Sc4IrNi2Zn (R-3m) | MACE-MPA-0 (machine-learned potential) | lowest optical phonon at the zone centre (negative if imaginary) 82.15 cm⁻¹
orthorhombic GaIr (Pnma) | GGA-PBEsol | density of states within about 0.4 eV of the Fermi level 0.488 states/eV per atom